Calculated properties

Calculations on the Ru/o-Hf₀.₅Zr₀.₅O₂/Ru stack in short circuit ((111)-oriented Pca2_1 film, (0001)-oriented metal) (6 cation planes thick, ordered alloy, hcp Ru strained to fit the film, abrupt single-domain model, polarization counted from cubic fluorite, with 1/4 O added for each outermost cation at its top interface, polarized away from the top interface, planes counted from the interface that the polarization points away from) with r2SCAN+rVV10 (remark: not checked against measurements) yield an out-of-plane polar cation-anion offset in cation plane 1 of 0.18 Å, an out-of-plane polar cation-anion offset in cation plane 2 of 0.18 Å, an out-of-plane polar cation-anion offset in cation plane 3 of 0.18 Å, an out-of-plane polar cation-anion offset in cation plane 4 of 0.18 Å, an out-of-plane polar cation-anion offset in cation plane 5 of 0.18 Å and an out-of-plane polar cation-anion offset in cation plane 6 of 0.23 Å.